At the AM05 level, trigonal In<sub>2</sub>Ga<sub>4</sub>AsSb<sub>5</sub> (P3m1, trigonal) shows a computed energy of the lowest unoccupied state relative to the highest occupied state of 0.000 eV.

At the HSE06+D3(BJ) level, the F<sub>O</sub> defect (site 4 of 6) in monoclinic VO<sub>3</sub> (C2/m, monoclinic) (1 out of 24) shows a computed largest eigenvalue gap in the neighborhood of the Fermi level of 1.345 eV, a computed energy of the lowest unoccupied state relative to the highest occupied state of 0.860 eV, a total magnetization of the cell of 5 μ_B and a highest spin moment of any atom of 0.666 μ_B.

At the PET-OMat-S (machine-learned potential) level, orthorhombic Ti<sub>4</sub>Ru<sub>3</sub>Ag (Fmmm, orthorhombic) shows a Voigt–Reuss–Hill shear modulus of 68.92 GPa, an isotropic Young's modulus in the Voigt–Reuss–Hill (VRH) scheme of 183.0 GPa, a highest phonon frequency at q = 0 for the cell used in the calculation of 307.6 cm-1, a ν<sub>VRH</sub> of 0.328, a polycrystalline longitudinal sound velocity of 5.725 km s⁻¹ and a polycrystalline shear wave velocity of 2.897 km s⁻¹.

At the HSE06 hybrid DFT level, Ru2PtNiAl4 (Pmm2) shows a density of states within about 0.4 eV of the Fermi energy of 0.176 states/eV per atom.

At the HSE06 hybrid DFT level, rhombohedral Sc<sub>2</sub>SnN(11-20) (R-3m, rhombohedral) (8.2 Å thick film) (remark: doubtful: it includes the strain energy of another functional's geometry) shows a surface energy per unit area of 1.5 J/m².

According to DFT (PBEsol), tetragonal Hf<sub>2</sub>Ti<sub>4</sub>In<sub>2</sub>C(101) (I4/mmm, tetragonal) (4.9 Å thick film) has a vacuum work function of 4.2 eV.

According to DFT (PBEsol), trigonal In<sub>2</sub>Sn<sub>7</sub> (P-31m, trigonal) has an a-axis lattice constant of 5.688 angstrom, a c lattice constant of 8.492 angstrom, a calculated density of 7.401 g/cc, a nearest-neighbor distance averaged over all atoms of 3.276 angstrom and a shortest nearest-neighbor distance of 3.271 angstrom.

At the r2SCAN meta-GGA level, the V<sub>Sn</sub><sup>×</sup> defect (site 2 of 8) in triclinic Sn<sub>8</sub>Si<sub>7</sub>C (P1, triclinic) (32-atom supercell, elemental reference states) shows a defect formation energy of 1.6 eV.

At the DFT (PBEsol) level, the (001) surface of PbPo (Fm-3m) (16.4 Å film) shows an EA of 4.1 eV.

At the SOGGA11 level, tetragonal VFe<sub>2</sub>Pt<sub>9</sub> (P4/mmm, tetragonal) shows a density of states within about 0.4 eV of the Fermi energy of 1.168 states/eV per atom, a DOS spin polarization near E<sub>F</sub> of -21.95 % and a highest spin moment of any atom of 3.301 μ_B.

At the TPSS level, a neutral As interstitial in Na2AgAsS4 (I-4) (32-atom cell) shows a computed largest eigenvalue gap in the neighborhood of the Fermi level of 1.234 eV and a computed energy of the lowest unoccupied state relative to the highest occupied state of 0.000 eV.

According to DFT (PBEsol), rhombohedral Mn<sub>3</sub>Cr<sub>4</sub>Fe<sub>3</sub>CoSi<sub>5</sub> (R3m, rhombohedral) (remark: doubtful) has a volume of 11 Å³/atom.

At the GAM level, monoclinic Rb<sub>5</sub>H<sub>3</sub>Cl<sub>2</sub>(100) (C2/m, monoclinic) (12.5 Å thick film) (remark: doubtful: it includes the strain energy of another functional's geometry) shows a surface energy per unit area of 0.3 J/m².

At the HSE06 hybrid DFT level, tetragonal TaVSi(100) (P4/nmm, tetragonal) (12.3 Å thick film) (remark: doubtful: it includes the strain energy of another functional's geometry) shows a surface energy per unit area of 3.1 J/m².

At the SevenNet-l3i5 (machine-learned potential) level, monoclinic BaAg<sub>2</sub>SiSe<sub>2</sub>Te<sub>2</sub>(100) (C2, monoclinic) (14.7 Å thick film) shows a surface energy per unit area of 0.1 J/m².

According to DFT-LDA, a 2D sheet of rhombohedral vanadium ditelluride (VTe<sub>2</sub>) (R3m, rhombohedral) (number of layers: 4) has a computed band gap of 0.0 eV.

According to SevenNet-0 (machine-learned potential), monoclinic TlHF<sub>2</sub> (C2/m, monoclinic) has a volume of 20 Å³/atom.

At the EAM (force field) level, rhombohedral PtNi<sub>2</sub>Cu<sub>3</sub> (R-3m, rhombohedral) shows a min. optical phonon freq. at Γ (imag. as negative) of 72.31 cm-1.

According to r2SCAN meta-GGA, the (11-20) surface of YGaGe (P3m1) (10.3 Å film) has a computed band gap of 0.0 eV.

At the r²SCAN+rVV10 level, monoclinic NiPS (P2<sub>1</sub>/c, monoclinic) shows a density of states within about 0.4 eV of the Fermi energy of 0.559 states/eV per atom.

According to HSE06 hybrid DFT, tetragonal Mg<sub>2</sub>Cd<sub>3</sub>Se<sub>2</sub>Te<sub>3</sub> (I-4m2, tetragonal) has a computed largest eigenvalue gap in the neighborhood of the Fermi level of 1.967 eV and a computed energy of the lowest unoccupied state relative to the highest occupied state of 1.967 eV.

At the SOGGA level, the As<sub>N</sub> defect (site 3 of 5) in trigonal InGa<sub>5</sub>N<sub>5</sub>Sb (P3m1, trigonal) (1 out of 15) (remark: doubtful: it includes the strain energy of another functional's geometry) shows a substitution energy of 1.1 eV.

At the SG4 level, cubic yttrium hexaboride (YB<sub>6</sub>) (Pm-3m, cubic) shows a density of states within about 0.4 eV of the Fermi energy of 0.123 states/eV per atom.

According to r2SCAN meta-GGA, a neutral N vacancy (next to 2 Mo and 4 Nb) in NbMoN2 (Pmma) (32-atom cell) has an avg. 1NN radial relaxation around the defect (+ outward, − inward) of 0.026 angstrom and a greatest distance moved by any host atom of 0.053 angstrom.